DFT results

Ta4Ir5Bi5 [I-4] by hybrid DFT (HSE06) → density 14.72 g/cm³, mean distance to the nearest neighbour 2.631 Å, lattice constant a 9.870 Å, lattice constant c 6.324 Å, mean distance from the Bi site to its first shell of neighbours 2.969 Å
Nb2V2CN3 [Cmmm] by DFT (r2SCAN) → density 7.132 g/cm³, mean distance to the nearest neighbour 2.110 Å, lattice constant a 6.098 Å, lattice constant b 8.577 Å, lattice constant c 3.042 Å, mean distance from the Nb site to its 6 nearest neighbours 2.151 Å
Cu3SbS4 [Amm2], Ima2 order by DFT (r2SCAN) (remark: doubtful: a label or description may not fit the structure that was computed) → density 4.908 g/cm³, mean distance to the nearest neighbour 2.300 Å [measured: Cu3SbS4 (famatinite, I-42m): density = 4.66 g/cm³ (calculated from X-ray cell)]
LiF5 [I4_1/amd] by DFT (r2SCAN) → density 2.490 g/cm³, mean distance to the nearest neighbour 1.739 Å, lattice constant a 5.504 Å, lattice constant c 8.974 Å, mean distance from the Li site to its 12 nearest neighbours 2.589 Å
SnTaVS6 [P-31c] by rev-vdW-DF2 → density 4.901 g/cm³, mean distance to the nearest neighbour 2.439 Å, lattice constant a 6.149 Å, lattice constant c 11.24 Å
Na2MgGeS4 [I-42m] by DFT (PBEsol) → density 2.804 g/cm³, mean distance to the nearest neighbour 2.452 Å, lattice constant a 7.148 Å, lattice constant c 6.285 Å, mean distance from the Na site to its 10 nearest neighbours 3.092 Å
InAsO4 [C222_1] by DFT (r2SCAN) → density 4.801 g/cm³, mean distance to the nearest neighbour 1.762 Å, lattice constant a 5.942 Å, lattice constant c 7.983 Å, mean distance from the In site to its 4 nearest neighbours 2.081 Å
AgNaZnSiTe4 [I-4] by DFT (PBEsol) → density 4.961 g/cm³, mean distance to the nearest neighbour 2.633 Å, lattice constant a 6.002 Å, lattice constant c 13.65 Å, mean distance from the Na site to its 4 nearest neighbours 2.931 Å
HfCdGa2 [P4/mmm] by DFT (PBEsol) → density 10.14 g/cm³, mean distance to the nearest neighbour 2.896 Å, lattice constant a 4.207 Å, lattice constant c 3.981 Å, mean distance from the Cd site to its 12 nearest neighbours 2.922 Å
HfRu3Si4 [Pm] by DFT (PBEsol) → density 8.267 g/cm³, mean distance to the nearest neighbour 2.412 Å, lattice constant a 5.684 Å, lattice constant b 3.093 Å, lattice constant c 7.044 Å, β of the conventional cell 105.5 °
Y2SnN [P63/mmc] by DFT (r2SCAN) → density 6.199 g/cm³, mean distance to the nearest neighbour 2.633 Å, lattice constant a 3.547 Å, lattice constant c 15.27 Å, mean distance from the Y site to its 3 nearest neighbours 2.433 Å
Nb2TaVGe2 [Immm] by DFT (r2SCAN) → density 9.601 g/cm³, mean distance to the nearest neighbour 2.632 Å, lattice constant a 3.526 Å, lattice constant b 3.883 Å, lattice constant c 14.22 Å, mean distance from the Nb site to its 5 nearest neighbours 2.686 Å